Calculated properties

At the GGA-PBEsol level, Cs2LiGaI6 (P4/mmm) shows a density of states within about 0.2 eV of the Fermi level of 0.238 states/eV per atom.

At the GGA-PBE level, orthorhombic SnCuMg6 (#38) (+2% biaxial strain parallel to (001)) shows a volume of 22 Å³ per atom.

At the PBE+U level, trigonal V2NiRb3O8 (#164) shows an energy of formation of -2.1 eV per atom.

At the GGA-PBE level, monoclinic Ga3InO6 (#8) (remark: doubtful: it includes the strain energy of another functional's geometry) shows an energy of formation of -1.6 eV per atom.